Calculated properties

* YNbO4 (P-4m2): GW (G0W0 from LDA) calculated smallest direct gap 3.261 eV [experimental value: YNbO4 (C2/c): optical gap = 4.1 eV (absorbance spectrum)]
* wurtzite AlN, +2.4% strain along [11-20], no Poisson relaxation: HSE06@PBE calculated smallest direct gap 5.240 eV [experimental value: unstrained AlN (wurtzite, P63mc): band gap = 6.2 eV (300 K, direct)]